{"compound": "orthorhombic magnesium gallium oxide (Mg5Ga6O14)", "space_group": "Cmc21", "method": "HSE", "computed band gap [eV]": 4.44}
{"compound": "orthorhombic cobalt platinum tin telluride (CoPt2Sn3Te3)", "space_group": "Pca21", "method": "r²SCAN", "computed band gap [eV]": 0.00}
{"compound": "Sr4Sb2O", "space_group": "Pnma", "method": "HSE06 with spin-orbit coupling", "computed band gap [eV]": 1.57}
{"compound": "tetragonal zirconium manganese germanide (Zr2MnGe2)", "space_group": "P4/mbm", "method": "r²SCAN", "computed band gap [eV]": 0.00}
{"compound": "KBa2HfTaO7", "space_group": "P4/nmm", "method": "HSE", "computed band gap [eV]": 3.59}
{"compound": "PbO", "space_group": "Pcca", "method": "G0W0 with spin-orbit coupling", "computed band gap [eV]": 2.63, "experiment": "PbO (litharge (α, tetragonal), P4/nmm): band gap = 1.9 eV"}
{"compound": "Ni7Pd5", "space_group": "C2/m", "method": "r²SCAN", "computed band gap [eV]": 0.00}
{"compound": "monoclinic Ca4Ga4Al2O14", "space_group": "Cm", "method": "HSE", "computed band gap [eV]": 4.46}
{"compound": "triclinic Au2Na8Te5Cl30", "space_group": "P-1", "method": "HSE", "computed band gap [eV]": 2.64}
{"compound": "monoclinic silver gallium chromium selenide (Ag2GaCrSe4)", "space_group": "C2", "method": "r²SCAN+rVV10", "computed band gap [eV]": 0.00}
{"compound": "Mn3Ir5", "space_group": "Cmmm", "method": "r²SCAN", "computed band gap [eV]": 0.00}
{"compound": "Cu2ThZrN2Se2", "space_group": "Pmma", "method": "HSE", "computed band gap [eV]": 1.56}
{"compound": "hexagonal strontium germanide (Sr2Ge)", "space_group": "P-62m", "method": "r²SCAN-L", "computed band gap [eV]": 0.00}
{"compound": "monoclinic Hf22UMgO24N16", "space_group": "Pm", "method": "r²SCANh", "computed band gap [eV]": 2.74}
{"compound": "LiCu4Cd10Ga5S20", "space_group": "P2", "method": "HSE", "computed band gap [eV]": 1.46}
{"compound": "Rb2MgZn2Sn2S8", "space_group": "C2", "method": "HSE", "computed band gap [eV]": 2.57}